Computed values

NaTlCdS2 (sodium thallium cadmium sulfide) (C2/m, #12) was studied in GGA-PBEsol, where its mean distance from the S site to its first shell of neighbours equals 2.869 Å.